According to r²SCAN-D4//ωB97X-D3(BJ), the gas-phase silylation reaction MoCl4 + SiH4 → Mo(SiH3)Cl3 + HCl (remark: not checked against measurements) has an activation enthalpy at 298 K (from separated reactants, triplet path) of 116.8 kJ/mol.
According to rev-vdW-DF2, Ir(111) with adsorbed cyclo-CH2CH2CH2CH2CH2CH2CHCH (remark: this method missed its lab check on binding energies) has a harmonic free energy of adsorption at 10 Pa (200 °C) of -0.28 eV, a harmonic free energy of adsorption at 10 Pa (300 °C) of 0.00 eV and a harmonic free energy of adsorption at 10 Pa (400 °C) of 0.28 eV.
According to transition-state theory on rev-vdW-DF2//r²SCAN+rVV10, the reaction MoO2Cl2 → MoO2Cl* + Cl* at a full inhibitor layer of dichlorodimethylsilane (bound by SiMe2Cl2 → SiC2H6* + 2 Cl*; 2.0 per nm²) on bare tungsten(110) (A = 1.48 nm², P = 10 Pa) (remark: not checked against measurements; the inhibitors move aside, over an unknown barrier; with estimated vibrations) has a log10 of the net rate per site in s⁻¹, ignoring competing reactions (250 °C) of 4.2, a log10 of the net rate per site in s⁻¹, ignoring competing reactions (400 °C) of 4.0 and a log10 of the net rate per site in s⁻¹, ignoring competing reactions (550 °C) of 3.6.
According to LAK on r²SCAN geometries, an O atom (of a hydroxyl; neighbours Zn at 2.11 Å (which has 4 O), In at 2.26 Å (6 O), In at 2.28 Å (5 O); H at 0.977 Å; 0.98 Å from the defect) at interstitial H (charge +1; as a hydroxyl; nearest metals In at 2.6 Å, In at 2.7 Å, Zn at 2.9 Å, In at 2.9 Å and In at 3.1 Å) in amorphous indium gallium zinc oxide with an atomic ratio of In:Ga:Zn = 3:1:1 (remark: such values missed their lab check; a learned potential made the glass) has a quadrupole coupling C_Q of ¹⁷O of -5.81 MHz and a field-gradient asymmetry η of 0.66.
According to r²SCAN+rVV10, SO2 on clean monoclinic ZrO2(-111) (undissociated, 0.75 molecules/nm²) has a deformation energy of the surface of 1.92 eV, a deformation energy of the adsorbate of 0.53 eV, an interaction energy of the deformed adsorbate and surface of -4.83 eV, a nonlocal dispersion term of the adsorption energy of -0.30 eV, a zero-point energy change on adsorption of 0.08 eV and a highest harmonic wavenumber of the adsorbate of 983 cm-1.
According to r2SCAN, an In atom (bonded to 6 O; 3.77 Å from the defect) at an O vacancy (charge 0; the missing O was bonded to 1 In and 3 Zn; nearest metals Zn at 1.7 Å, In at 1.9 Å, Zn at 2.1 Å, Zn at 2.4 Å and Zn at 3.2 Å) in amorphous In-Zn oxide (In:Zn = 1:3) (remark: not checked against measurements; a learned potential made the glass; it may ionize in a larger cell; with the core hole its sign may differ) has an initial-state In 1s binding-energy shift (relative to its element's mean in the defect-free film) of -0.21 eV and an initial-state In 1s binding-energy shift (relative to the same atom without the defect) of -0.03 eV.
At the LAK on r²SCAN geometries level, a Ga atom (neighbours O at 1.80, 1.81 and 1.90 Å; nearest metal Ga at 2.83 Å; 1.53 Å from the defect) with the most spin in its sphere at an O vacancy (charge +1; the missing O was bonded to 1 In and 2 Ga; nearest metals Ga at 1.5 Å, Ga at 1.7 Å, In at 2.4 Å, In at 3.4 Å and In at 3.7 Å) in a-InGaZnO4 cooled at a rate of 270 × 10¹² K/s (remark: not checked against measurements; a learned potential made the glass; the isotropic part lacks core polarization; this form is never the stable one in HSE06) shows an isotropic ⁶⁹Ga hyperfine coupling of 1266 MHz, a principal ⁶⁹Ga hyperfine value (smallest in size) of 1202 MHz, a principal ⁶⁹Ga hyperfine value (middle in size) of 1207 MHz and a principal ⁶⁹Ga hyperfine value (largest in size) of 1388 MHz.
At the ωB97M-V/C-PCM//B3LYP-D4 level, the reaction in which aqueous F⁻ cleaves the Si-Cl bond of SiCl3-Cl (3 additional explicit H₂O, etchant at 1 mol L⁻¹, associative reaction path) (remark: this method missed its lab check; in ωB97M-V/SMD it lies below a neighboring minimum, so is no barrier from that side) shows a Gibbs energy of the first transition state relative to the separated reactants (Si-F forms, 25 °C) of 42.8 kJ/mol.
According to transition-state theory on r²SCAN+rVV10, bis(ethylcyclopentadienyl)ruthenium adsorbed on a full inhibitor layer of butylphosphonic acid (bound by BuPO3H2 + OH* → PC4H10O3* + H2O; 3.3 per nm²) on amorphous HfO2 surface bearing 6.7 OH groups per nm² (A = 1.19 nm², P = 10 Pa) (remark: not checked against measurements; one patch of a glass that a learned potential made; with estimated vibrations) has a log10 of the equilibrium fractional coverage by the intact molecule, ignoring reactions (250 °C) of -7.6.
At the r²SCAN on r²SCAN+rVV10 geometries level, an N atom (in C6H16HfN2; bonded to 2 C and Hf) of reacted Hf(NEtMe)4 (split into C6H16HfN2 (on O and Si) and 2 × C3H8N (on Si)) on dried amorphous SiO2, with strained, exposed Si and 1.4 free OH per nm² (coverage 0.69 per nm²) (remark: one small patch, and a learned potential made the glass; the surface is metastable, as it has a lower form; other products may be lower) shows a Bader charge of N (ground state) of -1.33 e, a Bader charge of N (with the core hole, counting its charge) of -1.21 e and an adsorbate's gain of Bader electrons with the core hole (which overstates the charge transfer) of 0.21.
According to r²SCAN+rVV10, HfO2:Sc (Pca2₁, 6.25% cation-site substitution, 1.56% of O sites vacant for charge balance) ((001) thin film under +1% biaxial strain, one quasirandom Hf30Sc2O63 supercell) has an effective coordination number of Sc of 6.2, a mean bond length of Sc of 2.143 Å, an effective coordination number of Hf of 6.7, a mean bond length of Hf of 2.135 Å, an effective coordination number of O of 3.4 and a mean bond length of O of 2.135 Å.
At the r²SCAN+rVV10//rev-vdW-DF2 level, Mo(NH2)(HF)F2* dissociation to Mo(NH2)F2* + HF* on β-Mo2N(001) (Mo/N termination) (remark: this method puts whole depositions too far uphill) shows a reaction energy (each species adsorbed separately) of -0.11 eV.
According to harmonic transition-state theory on rev-vdW-DF2, the dissociation of adsorbed cyclo[C(CH3)(SiI)CHCHCHCH] into adsorbed MeCp and SiI on the Si-terminated (011) surface of PtSi (lattice parameters b < a < c) (remark: this method missed its lab check on barriers; the saddle is mainly another motion than the bond's breaking; further bonds break past the saddle) has a log10 of the forward rate constant in s⁻¹ (200 °C) of 3.8, a log10 of the forward rate constant in s⁻¹ (300 °C) of 5.5, a log10 of the forward rate constant in s⁻¹ (400 °C) of 6.7 and a log10 of the backward rate constant in s⁻¹ (300 °C, per site at unit coverages) of 4.3.
According to PBEsol, a cluster of 6 Au atoms on graphene (most stable configuration found, no reaction with the surface) (remark: the same calculation in r2SCAN+rVV10 missed its lab check) has a binding energy per atom against isolated adatoms (positive if bound) of 1.88 eV, an energy per atom relative to the bulk metal of 1.45 eV, a binding energy per atom against free atoms (positive if bound) of 2.29 eV, an energy to split into adsorbed clusters of 4 and 2 atoms of 2.17 eV and an energy to split into adsorbed clusters of 3 and 3 atoms of 3.30 eV.
According to PBE0-D3(BJ)//ωB97X-D3(BJ), the gas-phase ion-pair formation e⁻ + MoCpBr2 → MoCpBr⁺ + Br⁻ + e⁻ (remark: not checked against measurements) has a thermochemical threshold energy at 0 K of 6.59 eV.
According to HISS + transition-state theory with r²SCAN prefactors, an O vacancy holding two H in amorphous In-Zn oxide (In:Zn = 1:5) (mean over sites) (remark: a learned potential made the glass; not checked against measurements; in r2SCAN it would probably ionise first at some sites; a larger cell would probably lower r2SCAN's barrier at most sites) has a log10 of the lowest-barrier hop's rate per second (charge 0, from two H on metals to H2, at 100 °C) of -8.0, a log10 of the lowest-barrier hop's rate per second (charge 0, from two H on metals to H2, at 250 °C) of -1.8 and a log10 of the lowest-barrier hop's rate per second (charge 0, from two H on metals to H2, at 400 °C) of 1.7.
At the transition-state theory on ωB97M-V//r²SCAN+rVV10 level, H2 adsorbed on a full inhibitor layer of acetic acid (bound by AcOH + OH* → C2H3O2* + H2O; 4.1 per nm²) on amorphous TiO2 surface bearing 4.1 OH groups per nm² (surface cell area 1.46 nm²) (remark: r2SCAN+rVV10 missed its lab check on layers' densities and losses; one patch of a glass that a learned potential made) shows a log10 of the rate constant of molecular desorption in s⁻¹ (150 °C) of 12.9, a log10 of the rate constant of molecular desorption in s⁻¹ (250 °C) of 12.9, a log10 of the rate constant of molecular desorption in s⁻¹ (350 °C) of 12.9 and a log10 of the rate constant of molecular desorption in s⁻¹ (450 °C) of 12.9.
At the PBEsol level, Zn guest atoms at the symmetric (10-11)[1-210] tilt boundary of hcp Ru (solute coverage 1.52 atoms/nm²) (remark: the same calculation in r2SCAN missed its lab check) shows a segregation energy from its most stable site in bulk Ru (negative if bound) (most stable site) of -0.56 eV.
According to binary-encounter-Bethe (BEB) theory on Hartree-Fock orbitals with an ωB97M-V threshold, gaseous Ni(PH3) (name: (phosphine)nickel) (remark: not checked against measurements; its ionization threshold is unsure; Hartree-Fock's electronic state may differ from DFT's) has a total electron-impact ionization cross section at 8 eV of 0.244 Å², a total electron-impact ionization cross section at 10 eV of 0.568 Å², a total electron-impact ionization cross section at 12 eV of 1.06 Å², a total electron-impact ionization cross section at 15 eV of 1.97 Å², a total electron-impact ionization cross section at 20 eV of 3.77 Å² and a total electron-impact ionization cross section at 30 eV of 6.18 Å².
According to HISS, interstitial O in amorphous Ga2O3 (at a site where it rests at charge 0 as a peroxide ion, with O bonded to Ga at 1.86 Å, Ga at 2.16 Å, and O bonded to Ga at 1.90 Å, Ga at 2.16 Å) (remark: a learned potential made the glass; not checked against measurements, and a related check on crystals missed; one site in one model) has a transition level below conduction band (0/-2) of 1.69 eV and a transition level above valence band (0/-2) of 3.03 eV.
According to rev-vdW-DF2, the reaction CH3NC* → CH2NC* + H* on Si-terminated MnP-type RhSi(011) (axes b < a < c) has a C-H distance in the transition state (breaking bond) of 1.77 Å, a magnitude of the transition state's imaginary frequency (rigid slab) of 508 cm-1, a net Bader charge on the adsorbate in the transition state of -0.57 e and a zero-point correction to the forward barrier of -0.16 eV.
At the r²SCAN+rVV10 level, the etch step (*Ge)GeCl3 → *GeCl + GeCl2(g) (GeCl2 leaving; once the site has reacted with 2 HCl) on Ge(100)-(2×1), with one Cl on each dimer atom (1.28 nm² cell) (remark: not checked against measurements; includes the strain of a crowded layer) shows a reaction energy (to the adsorbed products, before desorption) of 0.22 eV.
According to PBE0-D3(BJ)//ωB97X-D3(BJ), the gas-phase electron-impact dissociative ionization e + MoO2(OH)2 → MoO(OH)2⁺ + O + 2e (remark: not checked against measurements) has a thermochemical threshold energy at 0 K of 14.31 eV.
At the PBE0-D3(BJ)//ωB97X-D3(BJ) level, dissociative electron attachment to gas-phase SiI2 yielding I⁻ and SiI (remark: not checked against measurements) shows a thermochemical threshold energy at 0 K of -0.09 eV.